Crystal, Space group, Case, Functional, Remark, γ_surf [J/m^2], lab value
InP (110) surface, -, t_film = 8.3 Å, DFT (PBEsol), -, 0.7, "surface energy = 0.86 J/m² ((110) face, fracture surface energy)"
CsCl-type MgRh (110) surface, "Pm-3m, No. 221", t_film = 10.9 Å, MACE-MPA-0 (machine-learned potential), -, 1.5, -
rock-salt TaC, Fm-3m, "(001) surface, 6.7 Å film", MACE-MPA-0 (machine-learned potential), -, 2.0, TaC (phase not stated): mean surface energy = 1.29 J/m² (1373 K)
theta-Al2O3, C2/m, "(100) surface, 17.3 Å film", PBEsol+D3(BJ), doubtful: it includes the strain energy of another functional's geometry, 1.4, Al2O3 (phase not stated): mean surface energy = 0.905 J/m² (face)
orthorhombic PdNiGeSi (100) surface, "Pmn21, No. 31", t_film = 6.9 Å, DFT (LDA), doubtful: it includes the strain energy of another functional's geometry, 1.8, -
In3Sr, P63/mmc, "(0001) surface, 5.0 Å film", WC, doubtful: it includes the strain energy of another functional's geometry, 0.6, -
orthorhombic CoNiB2 (010) surface, "Amm2, No. 38", t_film = 4.4 Å, DFT (LDA), doubtful: it includes the strain energy of another functional's geometry, 3.5, -
rutile RuO2 (001) surface, -, t_film = 20.1 Å, DFT (PBEsol), -, 2.0, -